Computed values

Formula & Space group & System & Method & Remark & Result \\
\hline
Zn-Al compound ZnAl$_3$ & No. 123 & - & r²SCAN+D3(BJ)-ATM & - & electronic density of states near the Fermi level (within about 0.2 eV) 0.367 states/eV per atom \\
BiSbSe3 & Pmn21 & sheet, 2 layers & rVV10 & - & cleavage energy 0.48 J m⁻² \\
strontium iron tantalum oxide (Sr$_2$FeTaO$_6$) & No. 14 & (010) surface plane, 5.6 Å film & DFT-PBEsol & not the ground state & E$_{vac}$ − E$_{CBM}$ 3.01 eV \\
TaWN & P3m1 & (11-20) surface, 4.6 Å film & DFT-PBEsol & - & E$_{surf}$ 2.68 J m⁻² \\
Pt-Sn compound Pt$_5$Sn$_2$ & No. 123 & Ni substituting for Pt (12-fold site), 1 in 20 & DFT-r2SCAN & - & lattice constant a 4.013 angstrom; unit-cell edge length c 7.567 angstrom; average distance from the impurity site to the 12 nearest atoms 2.787 angstrom; per-atom volume change ΔV/V$_0$ -0.847 % \\
RbBrF & I4/mmm & - & DFT-HSE06 & - & V/N 27.6 Å3/atom \\
ZrPt7Si2 & I4/mmm & - & r²SCAN+rVV10 & doubtful: it includes the strain energy of another functional's geometry & heat of formation -0.93 eV/atom \\
HfZr2Fe7Co2 & C2 & - & DFT-PBEsol & - & V/N 12.8 Å3/atom \\
Ac1 Mn1 O1 Te2 & No. 12 & neutral O-site vacancy, 30-atom cell & DFT-PBEsol & not the ground state & greatest distance moved by any host atom 0.235 angstrom \\
Cd4 S5 Te1 Zn2 & No. 156 & - & OFR2 & - & computed largest energy gap near the Fermi level 0.423 eV; computed energy gap between occupied and unoccupied states 0.423 eV \\
Ge1 S1 Se5 Sn2 & No. 8 & - & rev-vdW-DF2 & doubtful: the gap is so narrow that the bands may be inverted & m$_e$* 0.29 m_0 \\
Mg-Co compound Mg$_4$Co & No. 15 & - & PBEsol+SOC & - & electronic density of states near the Fermi level (within about 0.4 eV) 0.583 states/eV per atom; largest atomic spin magnetic moment 0.988 μ_B; maximum absolute site-resolved orbital moment m$_{orb}$ 0.077 μ_B \\